{"compound": "Mg3MoAs4", "space_group": "Pmn21", "method": "r2SCAN meta-GGA", "volume [Å³/atom]": 26.0}